First-principles data

formula & symmetry & system & functional & remark & result \\
\hline
the reaction SiH4* + F* → SiH3* + HF* on Rh(111) precovered with 11.9 F per nm² & - & 1.01 nm² cell & harmonic transition-state theory on optB88-vdW//rev-vdW-DF2 & the same calculation in rev-vdW-DF2 missed its lab check on clean surfaces' barriers; it may split as it lands; a lower path, on which other bonds change too, may exist & log10 of the forward rate constant in s⁻¹ (200 °C, per site at unit coverages) 2.4; log10 of the forward rate constant in s⁻¹ (300 °C, per site at unit coverages) 4.1; log10 of the forward rate constant in s⁻¹ (400 °C, per site at unit coverages) 5.3 \\
surface step Ni(CH$_{2}$CHCH$_{2}$)* → Ni* + CH$_{2}$CHCH$_{2}$* on the Si-terminated (111) facet of NiSi$_{2}$ at 7.8 Si/nm² precoverage & - & 1.15 nm² cell & rev-vdW-DF2 & the saddle has no imaginary mode on a rigid slab; DFT didn't follow the whole path & Ni-C distance in the transition state (breaking bond) 3.56 Å; net Bader charge on the adsorbate in the transition state -0.83 e; zero-point correction to the forward barrier -0.04 eV \\
a Ga vacancy near the interface of SiO2 on the polar faces of GaN & - & 5.9 Å into the GaN from interface 1, the Ga face, (0001), of GaN against SiO2, at a site bonded to 4 N & DFT-r2SCAN & one site in one model; a metastable level in HSE06; the defect moves or rebonds away from this site; not converged with the cell's size; an unsure charge correction; the same calculation in HSE06 missed its lab check & transition level above valence band of GaN (+3/0) 0.12 eV \\
diamond(111) with one C–H bond at each surface C atom & - & band of the rock of CH3 bonded to N (mixed with the antisymmetric N-C stretch of CH3 bonded to N; the 3rd highest in wavenumber of 4 such; 6 modes per cell) at the reacting site after the step C-H* + Hf(NMe2)4 → C-Hf(NMe2)3* + HNMe2, 0.9 nm² cell & rev-vdW-DF2 & not checked against measurements; the product may have lower forms & infrared intensity (per cell, field normal to the surface) 1.1 km/mol \\
3C-SiC & - & Co$_{\mathrm{Si}}$, 3C polytype, charge 0, spin 1/2, about Cs symmetry, nucleus: C with 3 Si at 1.86 to 1.90 Å and 1 Co at 1.93 Å, 1.93 Å from the atom with the most spin & DFT-HSE06 & - & principal ¹³C hyperfine value (smallest in size) -19.4 MHz; principal ¹³C hyperfine value (middle in size) -27.8 MHz; principal ¹³C hyperfine value (largest in size) -63.0 MHz; core-polarization part of the isotropic ¹³C hyperfine coupling 16.7 MHz \\
m-HfO$_{2}$($\bar{1}$11) carrying 2.3 terminal OH/nm², 2.3 bridging OH/nm² and 2.3 H$_{2}$O/nm² & - & reaction O-H* + AlMe3 → O-AlMe2* + CH4 (first ligand exchange), 1.31 nm² cell & rev-vdW-DF2//r2SCAN+rVV10 & r2SCAN+rVV10 missed its lab check on barriers & transition-state energy (relative to the separated reactants) -0.89 eV; reverse barrier (from the adsorbed products) 2.13 eV \\
clean TiO$_{2}$ anatase (101) & - & ordered monolayer of the carboxylic acid C7HF5O2 (R-COOH → RCOO* + H*, R = pentafluorophenyl, H* on a surface anion), 2.58 molecules per nm², 1 per cell & rev-vdW-DF2 & this kind of calculation missed its lab check; such changes were mostly too negative & change in work function on coating (the step in the vacuum level, with no band bending) -0.62 eV \\
monoclinic Ga$_{2}$O$_{3}$ & - & C$_{\mathrm{O}}$–H$_{\mathrm{i}}$ complex, on the O site with 3 Ga neighbours at a mean 1.91 Å, net spin 1 μB at charge 0 and 0 μB at charge -1 & DD-r2SCAN & one charge is never the lowest (negative U); such values missed their lab check & relaxation energy (charge 0, from the geometry of charge -1) 1.18 eV; Huang Rhys factor (charge 0, from the geometry of charge -1) 28; effective phonon energy (charge 0, along the 0/-1 configuration coordinate) 37 meV; relaxation energy (charge -1, from the geometry of charge 0) 1.24 eV; Huang Rhys factor (charge -1, from the geometry of charge 0) 28; effective phonon energy (charge -1, along the 0/-1 configuration coordinate) 39 meV \\
amorphous form of InGaZnO$_{4}$ & - & H atom (of a hydroxyl; nearest O at 0.995 and 1.65 Å; its O has In at 2.10 Å (which has 6 O), In at 2.14 Å (5 O)) at interstitial H (charge +1; as a hydroxyl; nearest metals Zn at 2.6 Å, In at 2.6 Å, Ga at 2.6 Å, In at 2.7 Å and Zn at 2.8 Å) & DFT-r2SCAN & such values missed their lab check, which had only other elements; a learned potential made the glass; includes a lasting rearrangement of the glass & quadrupole coupling C_Q of ²H 0.200 MHz; field-gradient asymmetry η 0.11 \\
V_Ga near the interface of Al$_{2}$O$_{3}$ with the As-terminated (001) face of In$_{0.5}$Ga$_{0.5}$As & - & 8.3 Å into the In0.5Ga0.5As from interface 1, the upper As-terminated (001) face of In0.5Ga0.5As against Al2O3, at a site bonded to 4 As & TASK & one site in one model; a metastable level in HSE06; the defect moves or rebonds away from this site; not converged with the cell's size; a broken-symmetry spin state; the same calculation in HSE06 missed its lab check & transition level above valence band of In0.5Ga0.5As (0/-1) 0.45 eV \\
the gas-phase protolysis GeH3F + HF → GeH2F2 + H2 & - & - & r2SCAN-D4//ωB97X-D3(BJ) & - & reaction enthalpy at 298 K -68.1 kJ/mol \\
elementary step cyclo[C(CH$_{2}$CH$_{3}$)(SiH$_{2}$)CHCHCHCH]* → C5H4Et* + SiH$_{2}$* on the CoSi$_{2}$(110) surface terminated by both cobalt and silicon & - & - & harmonic transition-state theory on optB88-vdW//rev-vdW-DF2 & the same calculation in rev-vdW-DF2 missed its lab check on barriers & log10 of the forward rate constant in s⁻¹ (200 °C) 6.2; log10 of the forward rate constant in s⁻¹ (300 °C) 7.7; log10 of the forward rate constant in s⁻¹ (400 °C) 8.7; log10 of the backward rate constant in s⁻¹ (300 °C, per site at unit coverages) 7.7 \\
transition state for diffusion of B into the Si-terminated C49-TiSi2(021) surface & - & axes a < c < b, 1.2 B atoms/nm², between its most stable site up to 2.37 Å deep and that 2.37 to 4.73 Å deep & rev-vdW-DF2 & the real surface would probably be partly covered by its own adatoms; the saddle leads to a state with a displaced host atom & height of B above the clean surface's top atoms -2.75 Å; distance from B to the nearest Si 1.91 Å; distance from B to the nearest Ti 2.30 Å; Bader charge of B -1.73 e \\
α-Al$_{2}$O$_{3}$ & - & Y$_{\mathrm{Al}}$–V$_{\mathrm{O}}$ complex, net spin 0 μB at charge +2 and 1 μB at charge +1, in a metastable form at charge +2 & HISS & - & mass-weighted displacement ΔQ between the charge states (+2/+1) 1.66 amu^½ Å; largest displacement of an atom between the charge states (+2/+1) 0.19 Å \\
amorphous Ga-Zn oxide (Ga:Zn = 1:1) & - & Zn atom (with a share of the trapped electrons; neighbours O at 1.94, 1.94 and 2.03 Å; nearest metal Ga at 2.36 Å; 5.75 Å from the defect) at interstitial H (charge -1; as a hydroxyl; nearest metals Ga at 2.4 Å, Zn at 2.5 Å, Zn at 2.5 Å, Ga at 2.8 Å and Ga at 3.0 Å) & r2SCAN ΔSCF & not checked against measurements; a learned potential made the glass; metals trap two of the electrons; without the cell's charged background, about 0.2 eV higher per unit of positive charge & core-level Zn 2p binding-energy shift (relative to its element's mean in the defect-free film) -0.65 eV \\
β-Si$_{3}$N$_{4}$ & P6$_{3}$/m, hexagonal & Hf$_{\mathrm{Si}}$–V$_{\mathrm{N}}$ complex, charge -2, spin 1/2, on the N site with 3 Si at a mean 1.74 Å, about Cs symmetry, nucleus: N with 3 Si at 1.72 to 1.74 Å, 3.6 Å from the atom with the most spin, mean of 2 alike & r2SCAN on HSE06 geometries & - & quadrupole coupling eQVzz/h of ¹⁴N -2.27 MHz; net spin on the atom (in its Voronoi cell) 0.039 electrons \\
Si(100)-(2×1), with one Br on each dimer atom & - & one impact of a neutral 25 eV F atom, incident along the normal, on a line that passes 0.93 Å from Br 2.1 Å above the top and 0.70 Å from Si at the top, slab at 0 K & DFT-r2SCAN & not checked against measurements; a longer run might end differently; one trajectory, not a mean & lasting energy change (of the relaxed slab holding the F and whatever left it, at rest, over the untouched slab and the free projectile) -3.22 eV \\
TiN(111)/o-Hf$_{0.5}$Zr$_{0.5}$O$_{2}$/TiN(111) heterostructure with extra O at an areal density of 5.6 nm⁻² & - & interstitial F (2.1 Å into the orthorhombic Hf0.5Zr0.5O2 from the electrode's outer plane that the polarization points away from; nearest its centre are F at 0.0 Å, Ti at 2.1 Å and Zr at 2.1 Å) in a stack & PBEsol on r2SCAN geometries & atoms' shifts narrowly missed their lab check; one small model of the interface; the oxide has a head-to-head domain wall & initial-state Ti 2p binding-energy shift caused by the defect (one atom 2.1 Å from the defect's centre) -0.15 eV; initial-state Zr 3d binding-energy shift caused by the defect (one atom 2.1 Å from the defect's centre) 0.01 eV; initial-state Zr 3d binding-energy shift caused by the defect (one atom 2.2 Å from the defect's centre) -0.27 eV; initial-state O 1s binding-energy shift caused by the defect (one atom 2.3 Å from the defect's centre) -0.60 eV; initial-state O 1s binding-energy shift caused by the defect (one atom 2.4 Å from the defect's centre, the lower in value of 2 sorts there) -0.49 eV; initial-state O 1s binding-energy shift caused by the defect (one atom 2.4 Å from the defect's centre, the higher in value of 2 sorts there) -0.25 eV \\
α-cristobalite SiO2(101) with 4.9 Cl per nm² & - & etch step (*O)3SiCl + HF(g) + NH3(g) → (*O)2SiClF + *OH + NH3(g) (HF breaking the Si-O back bond, with NH3 as the proton's relay), 1.63 nm² cell & HSE06-D3(BJ)//r2SCAN+rVV10 with a ωB97M-V cluster correction & not checked against measurements & co-adsorption energy of both molecules before reaction (negative if bound) -0.87 eV; reaction energy (from the separated reactants to the separated products) 0.20 eV; reaction energy (from the separated reactants to the adsorbed products, before desorption) -0.39 eV \\
amorphous indium-zinc oxide (1:5 In:Zn) & - & O atom (neighbours Zn at 1.92 Å (which has 4 O), Zn at 1.94 Å (4 O), Zn at 1.96 Å (4 O), Zn at 2.02 Å (4 O)), defect-free, quenched sample 2, 1 eV broadening, energy scale calibrated to ZnO's measured peak & r2SCAN with a full core hole & such values missed their lab check; a learned potential made the glass & onset of the O K-edge absorption (where the cross-section reaches 0.25 Mb) 532.25 eV; centroid of the O K-edge absorption (over 528 to 548 eV) 538.55 eV; peak energy of the O K-edge absorption (1st of 2 peaks) 534.6 eV; peak energy of the O K-edge absorption (2nd of 2 peaks) 537.0 eV \\
amorphous In-Ga oxide (In:Ga = 1:2) & - & In atom (bonded to 6 O; 3.67 Å from the defect) at interstitial H (charge -1; as a hydroxyl; nearest metals Ga at 2.5 Å, Ga at 2.5 Å, Ga at 2.5 Å, Ga at 2.6 Å and In at 2.8 Å) & DFT-r2SCAN & not checked against measurements; a learned potential made the glass; metals trap two of the electrons, and in HSE06 such forms are almost never as stable as charge +1; includes a lasting rearrangement of the glass; without the cell's charged background, about 0.2 eV higher per unit of positive charge; with the core hole its sign may differ & initial-state In 1s binding-energy shift (relative to its element's mean in the defect-free film) 0.55 eV; initial-state In 1s binding-energy shift (relative to the same atom without the defect) 0.21 eV \\
reaction SiI$_{3}$OC(CH$_{3}$)(CHC(CH$_{3}$)(O))* → acac* + SiI$_{3}$* on Ni/Si-terminated NiSi(010) (axes b < a < c) & - & acac: acetylacetonate & rev-vdW-DF2 & this method missed its lab check; it probably has a faster way to split; only an estimate, as no saddle converged & energy of the transition state relative to the gas-phase reactant -2.70 eV \\
wet-etch step in which HF and H$_{3}$O⁺ in water jointly break the Si-Ge bond of the SiGe cluster model Si(GeH$_{3}$)$_{2}$(OH)-GeH$_{3}$ & - & 3 further explicit waters, etchant at 1 mol/L, its parts already together, associative path & ωB97M-V/SMD//B3LYP-D4 & this method missed its lab check; ωB97M-V's barriers for Ge and SiGe are far above those from measured etch rates & gas-phase electronic part of the Gibbs energy barrier at 25 °C 108.4 kJ/mol; continuum solvation part of the Gibbs energy barrier at 25 °C -80.1 kJ/mol; zero-point part of the Gibbs energy barrier at 25 °C 14.4 kJ/mol; thermal enthalpy part of the Gibbs energy barrier at 25 °C -2.0 kJ/mol; entropic (-TΔS) part of the Gibbs energy barrier at 25 °C 61.8 kJ/mol \\
Pd$_{2}$Al$_{3}$ & P$\bar{3}$m1, trigonal & freestanding nanowire (growth direction [2$\bar{1}$$\bar{1}$0], diameter 0.58 nm), 7 atoms per repeat, as Al4Pd3, 300 K, current along the wire & PBEsol on rescaled r2SCAN geometries & not checked against measurements & ballistic conductance (Fermi level shifted by -0.2 eV) 2.65 G₀; ballistic conductance (Fermi level shifted by -0.1 eV) 4.72 G₀; ballistic conductance (Fermi level shifted by +0.1 eV) 3.46 G₀; ballistic conductance (Fermi level shifted by +0.2 eV) 3.87 G₀ \\